water-solvated [Ru(H<sub>2</sub>PO<sub>4</sub>)<sub>3</sub>(H<sub>2</sub>O)<sub>3</sub>] complex, octahedral, doublet, ligand bound by 3 phosphoryl O, protonated at phosphoryl O ×6; ligand, in any protonation state: phosphate by ωB97M-V/SMD//B3LYP-D4 with no outer waters → lowest Wiberg bond order from Ru to the ligand's phosphoryl O 0.44, highest Wiberg bond order from Ru to the ligand's phosphoryl O 0.47, lowest Wiberg bond order from Ru to water 0.33, highest Wiberg bond order from Ru to water 0.34